Calculated properties

Within LDA, SbSe2 in C2/m (on the lattice of AsSe2) (remark: doubtful: the gap is so narrow that the bands may be inverted) is found to have a harmonic mean of the directional hole effective masses of 0.306 m₀.

Within r²SCAN, ZnN$_6$ in #5 (-2% (001) biaxial strain) is found to have a harmonic mean of the directional hole effective masses of 1.591 m₀, an E(ε) − E(0) of 2.647 meV per atom and a mean in-plane stress (negative in compression) of -1.083 GPa.

Within r²SCAN, moganite (silica) (shear strain of +3% between the [010] and [001] directions) (remark: doubtful) is found to have a harmonic mean of the directional hole effective masses of 3.121 m₀.

Within r²SCAN, ordered NaSbTe$_{0.5}$Se$_{1.5}$ in #1 (remark: doubtful) is found to have a harmonic mean of the directional hole effective masses of 0.491 m₀.

Within PBEsol, ordered Ga$_{0.2}$Al$_{0.8}$P$_{0.4}$Sb$_{0.5}$As$_{0.1}$ in #5 (+2% (001) biaxial strain) is found to have a harmonic mean of the directional hole effective masses of 0.180 m₀, an E(ε) − E(0) of 5.781 meV per atom and a mean in-plane stress (negative in compression) of 1.857 GPa.

post-perovskite magnesium metagermanate in #63 was studied in SCAN+rVV10, where its harmonic mean of the directional hole effective masses equals 1.651 m₀.

CO2 in Pa-3 was studied in HSE06+D3 (remark: doubtful), where its harmonic mean of the directional hole effective masses equals 5.133 m₀.

Within r²SCAN+D3(BJ), C$_{10}$H$_8$N$_2$S in #2 (remark: doubtful) is found to have a harmonic mean of the directional hole effective masses of 3.362 m₀.

Within r²SCAN+D3(BJ), ordered GaI$_{0.5}$Br$_{0.5}$ in #12 is found to have a harmonic mean of the directional hole effective masses of 0.187 m₀.

Within PBEsol+D3, ordered NaMgAs$_{0.5}$P$_{0.5}$ in #115 (in the unit cell of Na$_2$Cd$_2$AsP) is found to have a harmonic mean of the directional hole effective masses of 0.269 m₀.

Within PBEsol, ordered Sr$_2$Li$_2$As$_{0.5}$P$_{0.5}$Bi in #187 is found to have a harmonic mean of the directional hole effective masses of 0.202 m₀.

α-oxygen in #12 (P = 4.5 GPa) was studied in HSE06+D3 (remark: doubtful), where its harmonic mean of the directional hole effective masses equals 3.234 m₀.

Within r²SCAN, Na$_4$BaAs$_2$ in #166 is found to have a harmonic mean of the directional hole effective masses of 0.695 m₀.

Within r²SCAN+rVV10, HfSnS$_4$ in #164 (remark: doubtful) is found to have a harmonic mean of the directional hole effective masses of 2.475 m₀.

ordered GaSe$_{0.5}$S$_{0.5}$ in #8 was studied in LDA, where its harmonic mean of the directional hole effective masses equals 0.327 m₀.

CaNiO$_2$ in #123 was studied in PBEsol, where its harmonic mean of the directional hole effective masses equals 2.213 m₀ and its highest spin moment of any atom equals 1.353 Bohr magnetons.